Computed values

According to r²SCAN, cubic elemental silicon [Fd3̄m] (stretched along [111] with all other stress components relaxed to a constant 4 GPa hydrostatic pressure, stress and strain in excess of their hydrostatic values) has a relative change in volume ΔV/V_0 under 1% tensile strain of 0.6 %, a relative change in volume ΔV/V_0 under 2.5% tensile strain of 1.5 %, a relative change in volume ΔV/V_0 under 5% tensile strain of 3.1 %, a relative change in volume ΔV/V_0 under 7.5% tensile strain of 4.8 %, a relative change in volume ΔV/V_0 under 10% tensile strain of 6.6 % and a relative change in volume ΔV/V_0 under 12.5% tensile strain of 8.4 %.
According to r²SCAN, Cu [Fm-3m] (in tension along [110], other stresses relaxed) has a relative change in volume ΔV/V_0 under 10% tensile strain of 1.5 %.
At the r²SCAN level, tetragonal tantalum trialuminide [I4/mmm] (D022 structure, in shear on (010) along [100], other stresses relaxed) shows a ΔV/V_0 at shear strain γ = 1.4% of 0.0 %, a ΔV/V_0 at shear strain γ = 3.5% of 0.1 %, a ΔV/V_0 at shear strain γ = 7% of 0.6 %, a ΔV/V_0 at shear strain γ = 10.5% of 1.3 %, a ΔV/V_0 at shear strain γ = 14% of 2.2 % and a ΔV/V_0 at shear strain γ = 17.5% of 3.4 %.
According to r²SCAN, cubic hafnium(III) nitride [Fm3̄m] (shear plane (001), shear direction [110], remaining stresses zero) has a ΔV/V_0 at shear strain γ = 1.4% of 0.0 %, a ΔV/V_0 at shear strain γ = 3.5% of 0.0 %, a ΔV/V_0 at shear strain γ = 7% of 0.0 %, a ΔV/V_0 at shear strain γ = 10.5% of 0.1 %, a ΔV/V_0 at shear strain γ = 14% of 0.2 % and a ΔV/V_0 at shear strain γ = 17.5% of 0.3 %.
At the r²SCAN level, GaAs [F-43m] (in tension along [111], other stresses relaxed) shows a relative change in volume ΔV/V_0 under 15% tensile strain of 11.9 % and a relative change in volume ΔV/V_0 under 17.5% tensile strain of 14.4 %.
At the r²SCAN level, cubic wolfram [Im3̄m] (shear plane (110), shear direction [11̄0], remaining stresses zero) shows a ΔV/V_0 at shear strain γ = 17.5% of 1.1 %, a ΔV/V_0 at shear strain γ = 19.2% of 1.3 % and a ΔV/V_0 at shear strain γ = 21% of 1.5 %.
According to r²SCAN, hexagonal zirconium boride [P6/mmm] (AlB₂ structure, sheared on the (101̄0) plane in the [1̄21̄0] direction, all other stresses zero) has a ΔV/V_0 at shear strain γ = 1.4% of 0.0 %, a ΔV/V_0 at shear strain γ = 3.5% of 0.1 %, a ΔV/V_0 at shear strain γ = 7% of 0.4 %, a ΔV/V_0 at shear strain γ = 10.5% of 0.8 %, a ΔV/V_0 at shear strain γ = 14% of 1.6 % and a ΔV/V_0 at shear strain γ = 17.5% of 2.8 %.
According to r²SCAN, a periodically ordered alloy containing 1 N_C per 16 C lattice sites in carbon [Fd3̄m] (neutral C₁₅N supercell, space group R3m, (111)[112̄] shear, all other stress components relaxed) (remark: the cell distorts with no load, and only one orientation of that was followed) has a ΔV/V_0 at shear strain γ = 9.6% of -0.4 %.
At the r²SCAN level, hexagonal gallium mononitride [P6₃mc] (wurtzite phase, strained uniaxially along the (101̄0) normal, zero transverse strain) shows a relative change in volume ΔV/V_0 under 16.2% tensile strain of 16.2 %, a relative change in volume ΔV/V_0 under 18% tensile strain of 18.0 % and a relative change in volume ΔV/V_0 under 21% tensile strain of 21.0 %.
At the r²SCAN level, cubic ruthenium monoaluminide [Pm3̄m] (under [110] uniaxial tensile stress) (remark: run without spin, though a magnetic state lies lower at the highest stress; past the first instability in r2SCAN) shows a relative change in volume ΔV/V_0 under 32.5% tensile strain of 21.8 %.
According to r²SCAN, BAs [F-43m] (in shear on (111) along [-1-12], other stresses relaxed) has a ΔV/V_0 at shear strain γ = 1.4% of 0.0 %, a ΔV/V_0 at shear strain γ = 3.5% of 0.0 %, a ΔV/V_0 at shear strain γ = 7% of 0.1 %, a ΔV/V_0 at shear strain γ = 10.5% of 0.2 %, a ΔV/V_0 at shear strain γ = 14% of 0.4 % and a ΔV/V_0 at shear strain γ = 17.5% of 0.6 %.
According to r²SCAN, cubic nickel monoaluminide [Pm3̄m] (under [110] uniaxial tensile stress) (remark: past the first instability in r2SCAN) has a relative change in volume ΔV/V_0 under 10% tensile strain of 5.6 %, a relative change in volume ΔV/V_0 under 12.5% tensile strain of 7.2 %, a relative change in volume ΔV/V_0 under 15% tensile strain of 8.8 %, a relative change in volume ΔV/V_0 under 17.5% tensile strain of 10.5 %, a relative change in volume ΔV/V_0 under 20% tensile strain of 12.3 % and a relative change in volume ΔV/V_0 under 22.5% tensile strain of 14.1 %.
According to r²SCAN, WSi2 [I4/mmm] (C11b structure, in uniaxial strain normal to (100), lateral lattice held) (remark: past the first instability in r2SCAN) has a relative change in volume ΔV/V_0 under 18% tensile strain of 18.0 %, a relative change in volume ΔV/V_0 under 21% tensile strain of 21.0 %, a relative change in volume ΔV/V_0 under 24% tensile strain of 24.0 % and a relative change in volume ΔV/V_0 under 27% tensile strain of 27.0 %.
At the r²SCAN level, an ordered alloy with Ga on 1 of 8 In sites in InP [F-43m] (neutral In7GaP8 cell of symmetry F-43m, in shear on (111) along [11-2], other stresses relaxed) shows a ΔV/V_0 at shear strain γ = 1.4% of 0.0 %, a ΔV/V_0 at shear strain γ = 3.5% of 0.0 %, a ΔV/V_0 at shear strain γ = 7% of -0.1 %, a ΔV/V_0 at shear strain γ = 10.5% of -0.3 %, a ΔV/V_0 at shear strain γ = 14% of -0.6 % and a ΔV/V_0 at shear strain γ = 17.5% of -0.9 %.
At the r²SCAN level, cubic boron nitride [F4̄3m] (shear plane (111), shear direction [1̄1̄2], remaining stresses zero) shows a ΔV/V_0 at shear strain γ = 1.4% of 0.0 %, a ΔV/V_0 at shear strain γ = 3.5% of 0.0 %, a ΔV/V_0 at shear strain γ = 7% of 0.1 %, a ΔV/V_0 at shear strain γ = 10.5% of 0.3 %, a ΔV/V_0 at shear strain γ = 14% of 0.5 % and a ΔV/V_0 at shear strain γ = 17.5% of 0.9 %.
According to r²SCAN, cubic titanium(III) nitride [Fm3̄m] (stretched along [111] with all other stress components relaxed to a constant 4 GPa hydrostatic pressure, stress and strain in excess of their hydrostatic values) has a relative change in volume ΔV/V_0 under 15% tensile strain of 8.6 %.